{"formula": "aluminum nitride", "case": "silicon–beryllium complex (Si(Al)–Be(Al)), charge +1, Cs symmetry", "xc": "RPBE at r2SCAN's lattice", "mean distance from Be to 2 N neighbours (for the defect's Be) [Å]": 1.706, "mean distance from Si to 4 N neighbours (for the defect's Si) [Å]": 1.782}